DFT results

## Sc$_3$SiTe$_2$ (space group C2/m, no. 12), (010) slab, 6.0 Å film
SG4 results
electron work function: 3.7 eV

## ZrCuGeAs (space group P4/nmm, no. 129), (100) slab, 7.4 Å film
optPBE-vdW results
electron work function: 4.7 eV

## In$_6$GaSn$_2$ (space group C2/m, no. 12), (100) slab, 18.6 Å film
optB88-vdW results
electron work function: 4.2 eV

## BaCu$_2$In (space group P6$_3$/mmc, no. 194), (10-10) slab, 7.8 Å film
LDA results
electron work function: 3.2 eV

## PtPd3 (space group P-6m2), (11-20) surface, 6.8 Å film
HSE06 results
electron work function: 4.9 eV

## V$_2$Sn (space group I4/mmm, no. 139), (101) slab, 9.1 Å film
LDA results
remark: doubtful: the result may owe much to the strain of another method's geometry
electron work function: 3.7 eV

## Au$_4$AgSn (space group C2/m, no. 12), (100) slab, 9.6 Å film
HISS results
electron work function: 4.9 eV

## Zr4N (space group Cmce), (110) surface, 11.1 Å film
LDA results
electron work function: 2.7 eV

## ordered MoS$_{0.5}$SeTe$_{0.5}$, Br$_\text{S}$ in a sheet, 16.7% Br
PBEsol results
remark: doubtful
electron work function: 3.6 eV

## CeP2 (space group P21/c), (010) surface, 6.2 Å film
PBEsol results
electron work function: 3.4 eV

## FeCo$_5$Ni$_2$ (space group I4/mmm, no. 139), (100) slab, 5.2 Å film
r2SCAN+rVV10 results
electron work function: 4.6 eV

## TiVN (space group P21/c), (100) surface, 10.0 Å film
r2SCAN results
electron work function: 3.2 eV

## YNi$_2$Ga, slab model of the (11-20) surface, about 12 Å thick (on the ordered crystal's own axes), with Sn for the outermost Ga
HSE06 results
electron work function: 4.4 eV

## TaGeSb (space group P4/nmm, no. 129), (100) slab, 11.1 Å film
mBEEF results
electron work function: 4.5 eV

## Nb$_5$Mo (space group Cmmm, no. 65), (010) slab, 13.7 Å film
PBEsol results
electron work function: 4.6 eV

## Nb4C2SiGe (space group P-6m2), (11-20) surface, 4.8 Å film
PBEsol results
electron work function: 4.1 eV

## Ag$_5$In$_2$Sn$_2$ (space group P-1, no. 2), (010) slab, 5.1 Å film
r2SCAN results
electron work function: 4.1 eV

## TeSe$_2$, Cl$_\text{Se}$ in a sheet, 1 in 24
r2SCAN results
remark: doubtful
electron work function: 4.7 eV

## Rh2CoAl (space group P3m1), (11-20) surface, 6.7 Å film
PBEsol results
electron work function: 4.5 eV

## Ca$_3$Mg$_2$In$_2$, slab model of the (001) surface, about 10 Å thick (on the ordered crystal's own axes)
HSEsol results
electron work function: 2.5 eV

## Zr$_2$TiN$_2$ (space group C2/m, no. 12), (100) slab, 9.2 Å film
r2SCAN+D3(BJ) results
electron work function: 2.9 eV

## TaPt$_2$SSe$_5$ (space group Cm, no. 8), atomically thin sheet, 2 layers
HSE06+D3(BJ) results
remark: doubtful
electron work function: 4.4 eV

## Mg$_3$La$_3$Pt$_2$Pd (space group P-62m, no. 189), (10-10) slab, 6.6 Å film
HSE06 results
electron work function: 2.7 eV

## Pd2Au2Ag3 (space group C2/m), (110) surface, 7.3 Å film
PBEsol results
electron work function: 5.0 eV